DFT results

## L12 PtCu$_{3}$, biaxial ε$_{∥}$ = +1.2%, (001) plane
SevenNet-0 (machine-learned potential) results
lowest optical phonon at the zone centre (negative if imaginary): 105.0 cm⁻¹

## Ca$_{2}$Mg$_{3}$Zn (space group #166)
PET-OMAD-S (machine-learned potential) results
lowest optical phonon at the zone centre (negative if imaginary): 68.99 cm⁻¹

## HfTi3CN3 (space group Pm-3m)
HSE results
lowest optical phonon at the zone centre (negative if imaginary): 206.9 cm⁻¹

## YAgTe$_{2}$ (space group #10)
GGA-PBEsol results
lowest optical phonon at the zone centre (negative if imaginary): 33.60 cm⁻¹